Calculated properties

| formula | space group | case | theory | surface formation energy [J/m²] |
|---|---|---|---|---|
| (010) orthorhombic TaWMo surface | #42 | 11.5 Å thick film | PBE | 2.83 |